First-principles data

1. 4H-SnS2 (P63mc), +2% biaxial strain in the (0001) plane, other dimensions held: r²SCAN+D3(BJ) calculated smallest direct gap 1.847 eV; vs measured: unstrained SnS2 (CdI2 type (C6), P-3m1): smallest direct gap = 2.88 eV (direct transition, optical absorption)
2. In$_{3}$Ga$_{3}$SeS$_{2}$Te$_{3}$ (P1, No. 1): HSE06+D3(BJ) calculated smallest direct gap 1.616 eV
3. CsCu2Cl2I (P21/m): GW (G0W0@r²SCAN) calculated smallest direct gap 3.532 eV
4. ordered MgS$_{0.5}$Te$_{0.5}$ (R3m, No. 160), +1.5% biaxial strain in the (0001) plane: HSE calculated smallest direct gap 2.395 eV
5. Li$_{2}$SnGeSe$_{3}$S (Cm, No. 8), -1.6% biaxial strain in the (100) plane: HSE calculated smallest direct gap 2.440 eV
6. InVO4 (Cmcm), -1.6% uniaxial strain along [100]: HSE calculated smallest direct gap 4.748 eV
7. Ba$_{2}$Zn$_{2}$AsSbF$_{2}$ (P4mm, No. 99), -1.5% uniaxial strain along [100], other dimensions held: PBE0-1/3 calculated smallest direct gap 1.667 eV
8. BaTa$_{2}$As$_{2}$O$_{11}$ (R-3m, No. 166), -1.2% biaxial strain in the (11-20) plane: AM05 calculated smallest direct gap 2.758 eV
9. MgHg$_{7}$SSe$_{7}$ (P3m1, No. 156): B3PW91 calculated smallest direct gap 0.284 eV
10. B$_{2}$NP (Pmc2$_{1}$, No. 26), +3.6% biaxial strain in the (001) plane, other dimensions held: rSCAN calculated smallest direct gap 1.142 eV
11. cesium metaniobate (P4mm, No. 99): evGW0@PBEsol calculated smallest direct gap 3.927 eV
12. Ga$_{6}$AlP$_{3}$As$_{4}$ (R3m, No. 160): r²SCAN calculated smallest direct gap 1.382 eV
13. paraelectric barium aluminum oxide: HSE calculated smallest direct gap 5.760 eV; vs measured: BaAl2O4 (P63): band gap = 5.8 eV (approximate)
14. Sc$_{2}$InAlN$_{4}$ (P3m1, No. 156), at 8 GPa: r²SCAN calculated smallest direct gap 1.463 eV
15. CsKWO$_{2}$F$_{4}$ (Cm, No. 8), +3% biaxial strain in the (001) plane: PBEsol+SOC calculated smallest direct gap 2.958 eV
16. ordered In$_{0.6}$Al$_{0.4}$N (I-4m2, No. 119): HSE calculated smallest direct gap 1.536 eV; vs measured: In0.6Al0.4N (alloy, P63mc): optical gap = 2.3 eV (film, 298 K, apparent gap, high residual carrier concentration, optical transmittance)
17. Sr$_{2}$HgO$_{2}$Cl$_{2}$ (C2/m, No. 12): DSH calculated smallest direct gap 6.975 eV
18. RbZnGaBr6 (P312), on the lattice of RbZnInBr6: RS-DDH calculated smallest direct gap 4.842 eV
19. cubic double perovskite strontium aluminum niobate, -0.8% uniaxial strain along [110]: GGA-PBEsol calculated smallest direct gap 3.017 eV
20. Rb3MoO3F3 (R3): HISS calculated smallest direct gap 6.573 eV
21. delafossite copper indium oxide (R-3m, No. 166), -0.5% uniaxial strain along [0001]: GW (G0W0@PBEsol) calculated smallest direct gap 1.954 eV
22. Al$_{2}$BP$_{3}$ (P3m1, No. 156), at 3 GPa: HSE calculated smallest direct gap 2.220 eV
23. Ga$_{5}$AlP$_{2}$Sb$_{4}$ (P3m1, No. 156): r²SCAN50 calculated smallest direct gap 2.334 eV
24. CsAg2YCl6 (R-3): HSE calculated smallest direct gap 4.733 eV, shear modulus (Hill average) 4.54 GPa, Young's modulus (Hill average) 12.25 GPa, elastic constant C11 24.36 GPa, elastic constant C12 13.03 GPa, elastic constant C13 7.95 GPa
25. cubic perovskite rubidium magnesium trichloride, +1% biaxial strain in the (110) plane, other dimensions held: HSE calculated smallest direct gap 5.893 eV, energy relative to the unstrained cell 1.247 meV/atom, mean in-plane stress, positive in tension 0.768 GPa
26. WSTe (R3m, No. 160), +2% biaxial strain in the (0001) plane: HSE06+D3(BJ) calculated smallest direct gap 1.756 eV
27. MgY$_{4}$Se$_{7}$ (Cm, No. 8), +3% uniaxial strain along [010], other dimensions held: DD-RSH-CAM calculated smallest direct gap 2.304 eV
28. LiSbS2 (Pnma): HSE06+D3(BJ) calculated smallest direct gap 2.455 eV, shear modulus (Hill average) 15.81 GPa, Young's modulus (Hill average) 42.24 GPa, Poisson's ratio (Hill average) 0.336, longitudinal speed of sound in a polycrystal 4.045 km/s, transverse speed of sound in a polycrystal 2.012 km/s
29. Na$_{2}$ZnSiS$_{2}$Se$_{2}$ (Fmm2, No. 42), +2.4% biaxial strain in the (010) plane, other dimensions held: HSE calculated smallest direct gap 2.487 eV
30. ordered InP$_{0.25}$As$_{0.75}$ (Amm2, No. 38): HSE calculated smallest direct gap 0.593 eV
31. Ba2MgSeO6 (Fm-3m): HSE calculated smallest direct gap 2.886 eV, shear modulus (Hill average) 77.22 GPa, Young's modulus (Hill average) 193.2 GPa, elastic constant C11 190.4 GPa, elastic constant C12 98.74 GPa, elastic constant C44 109.5 GPa
32. ordered Mg$_{0.5}$Hg$_{0.5}$S (I-42d, No. 122): HSE calculated smallest direct gap 2.282 eV